DFT results

r²SCAN predicts that PtCu2In in I-4m2 has a heat of formation of -0.25 eV atom⁻¹. optB88-vdW predicts that AgRh in Pm-3m, No. 221 has a heat of formation of 0.44 eV atom⁻¹.